When CoNb4S8 [P63/mmc] is calculated with r²SCAN, the critical temperature for antiferromagnetic order is 183 K, the magnetic ordering temperature in the mean-field approximation is 247 K, the paramagnetic Curie temperature θ_p is 55 K, the spin-wave bandwidth is 78 meV and the spin-wave velocity v_sw (maximum) is 23 km/s.

When ZrMnAs [I4/mmm, #139] is calculated with r²SCAN + SOC, the Mn orbital magnetic moment (spin quantization axis along c) is 0.014 μB and the orbital magnetic moment of manganese with spins along the a axis is 0.029 μB.

We ran r²SCAN+rVV10 with HSE06 band edges on orthorhombic ZrSi₂(021) on an orthorhombic ZnSb(100) substrate (remark: this method failed a lab check: a barrier's change between two metals on one substrate) and found that its electron barrier height is 0.54 eV and its hole barrier height is 0.03 eV.

When hole carriers in CsCu₂Cl₃ [Cmcm, #63] is calculated with HSE06 + SOC (remark: The holes are so heavy that they may hop rather than move in bands, which the calculation assumes), the Seebeck coefficient α for a doping density of 1e+18/cm³ at 600 K is 831 μV/K, the Seebeck coefficient α for a doping density of 1e+19/cm³ at 600 K is 632 μV/K, the Seebeck coefficient α for a doping density of 1e+20/cm³ at 600 K is 435 μV/K and the Seebeck coefficient α for a doping density of 1e+21/cm³ at 600 K is 242 μV/K.

When the Mössbauer signal from 193Ir nuclei in Cr₂NiIr₂ [C2/m, #12] is calculated with r²SCAN, the Ir quadrupole splitting is -0.67 mm/s, the principal component of the electric field gradient at the iridium site is -3.92 ×10²¹ V/m² and the EFG asymmetry parameter η at the Ir site is 0.82.

We ran r²SCAN + SOC on Mn2CoAu [P4/mmm] and found that its Mn orbital magnetic moment (spin quantization axis along c) is 0.006 μB, its Co orbital magnetic moment (spin quantization axis along c) is 0.051 μB and its orbital magnetic moment of manganese with spins along the a axis is 0.003 μB.

We ran r²SCAN on CaN [C2/m, #12] (evaluated at temperature T = 600 K) and found that its percentage of the inverse lifetime of heat-carrying phonons due to four-phonon collisions is 8 and its tunnelling contribution as a percentage of thermal conductivity is 9.

We ran r²SCAN on RbIr(PO4)2 [R-3] and found that its principal component of the electric field gradient at the iridium site is 14.1 ×10²¹ V/m² and its EFG asymmetry parameter η at the Ir site is 0.02.

When MgCd₄Te₅ [I4̄m2, #119] is calculated with r²SCAN+rVV10 and r²SCAN, the hole-polaron mass m_pol is 0.70 m0.

When La₂NiAu [Pmn2₁, #31] is calculated with r²SCAN, the principal component of the electric field gradient at the gold site is 22.9 ×10²¹ V/m² and the EFG asymmetry parameter η at the Au site is 0.43.

We ran r²SCAN+U+rVV10 on Rb2NaCrI6 [C2/m] and found that its DOS effective mass m_d* of the conduction band is 4.0 m0, its effective conduction band density of states (300 K) is 2e+20 per cm³, its energy distance to the next-lowest conduction band with the same spin orientation is 0.19 eV, its hole eff. mass is 1.4 m0, its DOS effective mass m*_DOS (holes) is 2.7 m0 and its effective DOS N_v (T = 300 K) is 1.1e+20 per cm³.

We ran r²SCAN on MgPt [P4/mmm] and found that its principal component of the electric field gradient at the platinum site is 20.3 ×10²¹ V/m² and its EFG asymmetry parameter η at the Pt site is 0.00.